DFT results

Q: What does HSE06 give for a Se_In center in a-O-In (40 at.% In, balance O) (remark: this method missed its lab check; a learned potential made the glass; often inside a band)?
A: The spread (1σ) across sites of the vertical defect level above E_v for charge +2 to +3 is 0.18 eV.